Computed values

r²SCAN molecular dynamics run on surface of amorphous InGaZnO4, initially bare, with 1.7 HCl per nm² added, recoil ejection of Cl from the surface, single trajectory, Cl bonded to 1 surface Ga atom and 0.61 Å lower than the highest atom, given 5.158 eV of kinetic energy along the outward normal, 1.16 nm² supercell, T = 0 K (remark: a learned potential made the glass) finished: Cl kinetic energy perpendicular to the surface at 115.3 fs = 0.71 eV